| Compound | Symmetry | Case | Method | Remark | Result |
|---|---|---|---|---|---|
| Ti6CN5 | P2/m | - | DFT-PBE | - | N(E) within ~0.4 eV of EF 0.382 states/eV per atom |
| Mo2Te8TiW | P3m1, #156 | neutral Ti antisite on the Mo site (Ti_Mo) (site 1 of 2), 36-site supercell | DFT-r2SCAN | - | N(E) within ~0.4 eV of EF 0.388 states/eV per atom |
| C3Mo2W | P-6m2, #187 | - | LAK | - | N(E) within ~0.4 eV of EF 0.183 states/eV per atom |
| CGeSi4 | P3m1, #156 | neutral Si antisite on the C site (Si_C), 24-site supercell | DFT-r2SCAN | - | N(E) within ~0.4 eV of EF 0.091 states/eV per atom |
| MoS2TaTe2 | P-6m2, #187 | substitutional Sb impurity at the Mo site (Sb_Mo), 1 out of 4 | PBE+D3(BJ) | doubtful | N(E) within ~0.4 eV of EF 0.591 states/eV per atom |
| BrPPt | P3m1, #156 | substitutional Se impurity at the Br site (Se_Br), 1 out of 9 | rev-vdW-DF2 | - | N(E) within ~0.4 eV of EF 0.264 states/eV per atom |
| rock-salt zirconium(IV) carbide | Fm-3m, #225 | - | DFT-r2SCAN | - | N(E) within ~0.4 eV of EF 0.138 states/eV per atom |
| hexagonal iron monoselenide | - | substitutional As impurity at the Se site (As_Se), 25% As doping | DFT-r2SCAN | - | N(E) within ~0.4 eV of EF 0.997 states/eV per atom; degree of spin polarisation around EF -57.04 %; net μ_spin per cell 11.36 μ_B; largest local spin magnetic moment μ_spin 3.014 μ_B |
| CoGa3 | P42/mnm, #136 | - | DFT-PBE | - | N(E) within ~0.4 eV of EF 0.353 states/eV per atom |
| Mo2NbS8W | P-6m2, #187 | substitutional In impurity at the Mo site (In_Mo), 1 out of 8 | r2SCAN+D3(BJ) | - | N(E) within ~0.4 eV of EF 0.298 states/eV per atom |
| O6Sr2TaTi | P4/mmm, #123 | neutral Sr vacancy (V_Sr), 30-site supercell | vdW-DF-C09 | - | N(E) within ~0.4 eV of EF 0.130 states/eV per atom |
| Mo2S8TaW | P3m1, #156 | neutral Ta antisite on the Mo site (Ta_Mo) (site 1 of 2), 36-site supercell | DFT (LDA) | - | N(E) within ~0.4 eV of EF 0.287 states/eV per atom |
| rutile-type ruthenia | - | substitutional Cl impurity at the O site (Cl_O), 25% Cl doping | DFT-r2SCAN | doubtful: the average over energy may be far from the value at the Fermi level itself, and can even change the other way | N(E) within ~0.4 eV of EF 0.495 states/eV per atom |
| NiAs-type chromium(II) telluride | P63/mmc, #194 | (11-20) surface, film thickness 4.0 Å | DFT-PBEsol | - | N(E) within ~0.4 eV of EF 0.883 states/eV per atom; degree of spin polarisation around EF 26.66 %; largest local spin magnetic moment μ_spin 3.121 μ_B |
| ordered Ge0.4Sn0.6 | C2/m, #12 | - | DFT-PBE | - | N(E) within ~0.4 eV of EF 0.099 states/eV per atom |
| ordered Hf0.5Ti0.5N | P4/mmm, #123 | neutral Hf antisite on the Ti site (Hf_Ti), 32-site supercell | DFT-PBEsol | - | N(E) within ~0.4 eV of EF 0.361 states/eV per atom |